DFT results

Al₄AuCa in Cmcm / r²SCAN / incompressibility 80 GPa
Ni₂Ge in Pmmn / r²SCAN / incompressibility 178 GPa
post-perovskite MgSiO₃ / r²SCAN / incompressibility 225 GPa [experimental value: bulk modulus = 205.4 GPa (post-perovskite, zero-pressure value from equation-of-state fit to high-pressure data, laser-heated diamond anvil cell)]
In₄Ni₈Ca₃ in P6₃mc / r²SCAN / incompressibility 91 GPa
NbOBr₂Cl in C2 / r²SCAN+rVV10 / incompressibility 19 GPa
La2Zn3Ga4Sn in P-4m2 / r²SCAN / incompressibility 73 GPa
Ir₄ScY in F4̄3m / r²SCAN / incompressibility 224 GPa
Zn₅Pt₆Mn in Cmmm / r²SCAN / incompressibility 193 GPa
Nd₄Ge₃S₁₂ in R3c / r²SCAN / incompressibility 56 GPa
Fr₂Te in Fm3̄m / r²SCAN+rVV10 / incompressibility 12 GPa
LaCo4Ge4 in I4/m / r²SCAN / incompressibility 114 GPa
GaHf₄Ge₇ in I4̄m2 / r²SCAN / incompressibility 122 GPa
CuRh₂Si in Fm3̄m / r²SCAN / incompressibility 248 GPa
Cu₃P₂O₈ in R3 / r²SCAN / incompressibility 64 GPa
Ba₃As₄ in Fdd2 / r²SCAN+rVV10 / incompressibility 37 GPa
MnKP in P4/nmm / r²SCAN+rVV10 / incompressibility 35 GPa